Simulation summary

With r²SCAN ΔSCF on r²SCAN+rVV10 geometries, we obtain for an N atom (bonded to 2 C and Hf, and to Ti of the surface; N-C 1.46 Å, N-Hf 2.10 Å, N-surface Ti 2.39 Å) of intact adsorbed Hf(NMe2)4 on pristine TiN(100) (surface concentration Γ = 0.86 nm⁻²) (remark: not checked against measurements) an initial-state contribution to the N 1s core-level shift relative to N bonded to 2 C and Hf in gas-phase Hf(NMe2)4, with the work function of the adsorbate-free surface added of 1.27 eV.